Within HSE06 on r2SCAN geometries, a Ga atom (neighbours O at 1.81, 1.84 and 1.87 Å; nearest metal Ga at 2.87 Å; 1.84 Å from the defect) with the most spin in its sphere at an O vacancy (charge +1; the missing O was bonded to 1 In, 2 Ga and 1 Zn; nearest metals Ga at 1.8 Å, Zn at 2.1 Å, In at 2.3 Å, Ga at 2.3 Å and Ga at 3.4 Å) in InGaZnO4 with an amorphous structure (remark: a learned potential made the glass; it may ionize in a larger cell; this form is never the stable one in HSE06) is found to have a N_s↑ − N_s↓ in the atom's PAW sphere of 0.086 electrons, a p component of the local spin magnetization in the PAW sphere of 0.084 electrons and an on-site d spin population (PAW sphere) of 0.010 electrons.

An O atom (neighbours Ga at 1.83 Å (which has 3 O), Zn at 1.95 Å (4 O), Zn at 1.97 Å (4 O); 2.77 Å from the defect) at an O vacancy (charge +1; the missing O was bonded to 1 In, 1 Ga and 2 Zn; nearest metals Ga at 1.9 Å, Zn at 1.9 Å, In at 2.1 Å, Zn at 2.4 Å and In at 3.3 Å) in a-In–Ga–Zn–O with cation ratio In:Ga:Zn = 1:1:2 was studied in LAK on r2SCAN geometries (remark: a learned potential made the glass; it may ionize in a larger cell; this form is never the stable one in HSE06), where its N_s↑ − N_s↓ in the atom's PAW sphere equals 0.005 electrons and its p component of the local spin magnetization in the PAW sphere equals 0.058 electrons.

An In atom (neighbours O at 2.10, 2.14, 2.17, 2.25, 2.25 and 2.33 Å; nearest metal Ga at 3.07 Å; 4.38 Å from the defect) at an O vacancy (charge +1; the missing O was bonded to 3 In and 1 Zn; nearest metals In at 1.4 Å, In at 2.5 Å, In at 2.6 Å, Zn at 2.6 Å and Zn at 3.6 Å) in amorphous In-Ga-Zn oxide (In:Ga:Zn = 2:1:1) was studied in LAK on r2SCAN geometries (remark: a learned potential made the glass; it may ionize in a larger cell; this form is never the stable one in HSE06), where its N_s↑ − N_s↓ in the atom's PAW sphere equals 0.006 electrons, its p component of the local spin magnetization in the PAW sphere equals 0.002 electrons and its on-site d spin population (PAW sphere) equals 0.000 electrons.

An O atom (neighbours Ga at 1.86 Å (which has 4 O), Ga at 1.87 Å (3 O), Zn at 2.10 Å (5 O); 3.18 Å from the defect) at an O vacancy (charge +1; the missing O was bonded to 2 Ga and 1 Zn; nearest metals Ga at 1.7 Å, Zn at 2.6 Å, Zn at 3.1 Å, Ga at 3.2 Å and Zn at 3.5 Å) in a-In–Ga–Zn–O with cation ratio In:Ga:Zn = 1:3:6 was studied in DFT-r2SCAN (remark: a learned potential made the glass; this form is never the stable one in HSE06), where its N_s↑ − N_s↓ in the atom's PAW sphere equals 0.008 electrons and its p component of the local spin magnetization in the PAW sphere equals 0.043 electrons.

An O atom (neighbours Ga at 1.95 Å (which has 3 O), Ga at 1.96 Å (4 O), In at 2.20 Å (5 O), Zn at 2.20 Å (5 O); 2.54 Å from the defect) at an O vacancy (charge +1; the missing O was bonded to 1 In, 2 Ga and 1 Zn; nearest metals Ga at 1.7 Å, Zn at 2.0 Å, Ga at 2.3 Å, In at 2.4 Å and Ga at 3.5 Å) in a-In–Ga–Zn–O with cation ratio In:Ga:Zn = 1:4:1 was studied in LAK on r2SCAN geometries (remark: a learned potential made the glass; this form is never the stable one in HSE06), where its N_s↑ − N_s↓ in the atom's PAW sphere equals 0.006 electrons and its p component of the local spin magnetization in the PAW sphere equals 0.060 electrons.

Within HSE06 on r2SCAN geometries, a Ga atom (neighbours O at 1.82, 1.86, 1.89 and 1.89 Å; nearest metal Ga at 3.08 Å; 3.97 Å from the defect) at an O vacancy (charge +1; the missing O was bonded to 3 Ga and 1 Zn; nearest metals Ga at 1.6 Å, Ga at 1.9 Å, Zn at 2.6 Å, Ga at 2.8 Å and Ga at 3.6 Å) in amorphous gallium zinc oxide with an atomic Ga:Zn ratio of 5:1 (remark: a learned potential made the glass; this form is never the stable one in HSE06) is found to have a N_s↑ − N_s↓ in the atom's PAW sphere of 0.004 electrons, a p component of the local spin magnetization in the PAW sphere of 0.004 electrons and an on-site d spin population (PAW sphere) of 0.001 electrons.

An O atom (neighbours Ga at 1.79 Å (which has 3 O), Ga at 1.84 Å (4 O), Ga at 2.01 Å (5 O); 2.57 Å from the defect) at an O vacancy (charge +1; the missing O was bonded to 2 Ga and 1 Zn; nearest metals Ga at 1.9 Å, Zn at 1.9 Å, Ga at 1.9 Å, Ga at 3.1 Å and Ga at 3.3 Å) in amorphous In-Ga-Zn oxide (In:Ga:Zn = 1:2:1) was studied in HSE06 on r2SCAN geometries (remark: a learned potential made the glass; the structure isn't a minimum in HSE06; this form is never the stable one in HSE06), where its N_s↑ − N_s↓ in the atom's PAW sphere equals 0.004 electrons and its p component of the local spin magnetization in the PAW sphere equals 0.059 electrons.

An O atom (neighbours In at 2.12 Å (which has 5 O), In at 2.17 Å (6 O), In at 2.23 Å (5 O), In at 2.24 Å (6 O); 2.74 Å from the defect) at an O vacancy (charge +1; the missing O was bonded to 4 In; nearest metals In at 2.2 Å, In at 2.2 Å, In at 2.3 Å, In at 2.7 Å and In at 3.8 Å) in a-In–Ga–Zn–O with cation ratio In:Ga:Zn = 4:1:1 was studied in HSE06 on r2SCAN geometries (remark: a learned potential made the glass; it may ionize in a larger cell; this form is never the stable one in HSE06), where its N_s↑ − N_s↓ in the atom's PAW sphere equals 0.011 electrons and its p component of the local spin magnetization in the PAW sphere equals 0.049 electrons.

Within DFT-r2SCAN, a Zn atom (neighbours O at 1.93, 1.95, 1.96 and 1.99 Å; nearest metal Zn at 2.99 Å; 4.02 Å from the defect) at interstitial H (charge 0; as H on metal; nearest metals Zn at 1.8 Å, Ga at 2.6 Å, Zn at 2.8 Å, In at 2.8 Å and In at 3.1 Å) in amorphous In-Ga-Zn oxide (In:Ga:Zn = 4:2:3) (remark: a learned potential made the glass; the structure isn't a minimum in HSE06; this form is never the stable one in HSE06) is found to have a N_s↑ − N_s↓ in the atom's PAW sphere of 0.000 electrons, a p component of the local spin magnetization in the PAW sphere of 0.003 electrons and an on-site d spin population (PAW sphere) of 0.007 electrons.

An O atom (neighbours Ga at 1.90 Å (which has 4 O), Zn at 1.95 Å (3 O), Zn at 2.03 Å (4 O), Zn at 2.14 Å (4 O); 3.86 Å from the defect) at an O vacancy holding one H (charge 0; as H on metal; the missing O was bonded to 2 Ga and 1 Zn; nearest metals Ga at 1.6 Å, Ga at 1.9 Å, Zn at 2.5 Å, Zn at 3.0 Å and Zn at 3.3 Å) in amorphous gallium zinc oxide with an atomic Ga:Zn ratio of 1:1 was studied in DFT-r2SCAN (remark: a learned potential made the glass; this form is never the stable one in HSE06), where its N_s↑ − N_s↓ in the atom's PAW sphere equals 0.003 electrons and its p component of the local spin magnetization in the PAW sphere equals 0.044 electrons.

An O atom (neighbours Ga at 1.86 Å (which has 4 O), Zn at 1.87 Å (4 O), In at 2.16 Å (5 O); 3.18 Å from the defect) at an O vacancy (charge +1; the missing O was bonded to 1 In and 2 Zn; nearest metals In at 2.0 Å, Zn at 2.1 Å, Zn at 2.2 Å, In at 3.3 Å and Ga at 3.5 Å) in a-In–Ga–Zn–O with cation ratio In:Ga:Zn = 3:1:2 was studied in DFT-r2SCAN (remark: a learned potential made the glass; this form is never the stable one in HSE06), where its N_s↑ − N_s↓ in the atom's PAW sphere equals 0.005 electrons and its p component of the local spin magnetization in the PAW sphere equals 0.075 electrons.

A Ga atom (neighbours O at 1.77, 1.83 and 1.83 Å; H at 1.73 Å; nearest metal Zn at 2.73 Å; 1.73 Å from the defect) at an O vacancy holding two H (charge +1; as two H on metals; the missing O was bonded to 2 Ga and 1 Zn; nearest metals Zn at 1.8 Å, Ga at 1.9 Å, Ga at 2.2 Å, Ga at 3.0 Å and Ga at 3.3 Å) in amorphous gallium zinc oxide with an atomic Ga:Zn ratio of 2:1 was studied in DFT-r2SCAN (remark: a learned potential made the glass; the structure isn't a minimum in HSE06; this form is never the stable one in HSE06), where its N_s↑ − N_s↓ in the atom's PAW sphere equals -0.001 electrons, its p component of the local spin magnetization in the PAW sphere equals 0.023 electrons and its on-site d spin population (PAW sphere) equals 0.021 electrons.

Within HSE06 on r2SCAN geometries, a Ga atom (neighbours O at 1.85, 1.87, 1.93 and 1.95 Å; H at 1.77 Å; nearest metal Ga at 3.02 Å; 1.77 Å from the defect) at interstitial H (charge 0; as H on metal; nearest metals Ga at 1.8 Å, Ga at 1.9 Å, Ga at 2.4 Å, Ga at 2.9 Å and Ga at 3.0 Å) in amorphous Ga2O3 (remark: a learned potential made the glass; the structure isn't a minimum in HSE06; this form is never the stable one in HSE06) is found to have a N_s↑ − N_s↓ in the atom's PAW sphere of 0.008 electrons, a p component of the local spin magnetization in the PAW sphere of 0.026 electrons and an on-site d spin population (PAW sphere) of 0.030 electrons.

An O atom (neighbours Zn at 1.95 Å (which has 3 O), Zn at 1.96 Å (4 O), In at 2.18 Å (4 O); 2.54 Å from the defect) at an O vacancy (charge +1; the missing O was bonded to 1 In and 2 Zn; nearest metals Zn at 1.5 Å, In at 2.0 Å, Zn at 2.6 Å, Zn at 3.3 Å and Zn at 3.4 Å) in amorphous In-Ga-Zn oxide (In:Ga:Zn = 2:1:3) was studied in HSE06 on r2SCAN geometries (remark: a learned potential made the glass; it may ionize in a larger cell; this form is never the stable one in HSE06), where its N_s↑ − N_s↓ in the atom's PAW sphere equals 0.014 electrons and its p component of the local spin magnetization in the PAW sphere equals 0.110 electrons.

A Ga atom (neighbours O at 1.83, 1.85, 1.86 and 1.90 Å; nearest metal Zn at 2.90 Å; 4.49 Å from the defect) at an O vacancy (charge +1; the missing O was bonded to 2 In, 1 Ga and 1 Zn; nearest metals In at 2.1 Å, Zn at 2.2 Å, In at 2.4 Å, Ga at 3.0 Å and Zn at 3.1 Å) in a-In–Ga–Zn–O with cation ratio In:Ga:Zn = 1:3:2 was studied in DFT-r2SCAN (remark: a learned potential made the glass; this form is never the stable one in HSE06), where its N_s↑ − N_s↓ in the atom's PAW sphere equals 0.005 electrons, its p component of the local spin magnetization in the PAW sphere equals 0.004 electrons and its on-site d spin population (PAW sphere) equals 0.001 electrons.

An In atom (neighbours O at 2.06, 2.08, 2.11, 2.11 and 2.25 Å; nearest metal In at 3.20 Å; 5.09 Å from the defect) at an O vacancy (charge +1; the missing O was bonded to 3 In and 1 Ga; nearest metals Ga at 1.9 Å, In at 2.3 Å, In at 2.5 Å, In at 2.8 Å and In at 3.5 Å) in a-In–Ga–Zn–O with cation ratio In:Ga:Zn = 10:1:1 was studied in HSE06 on r2SCAN geometries (remark: a learned potential made the glass; this form is never the stable one in HSE06), where its N_s↑ − N_s↓ in the atom's PAW sphere equals 0.004 electrons, its p component of the local spin magnetization in the PAW sphere equals 0.003 electrons and its on-site d spin population (PAW sphere) equals 0.001 electrons.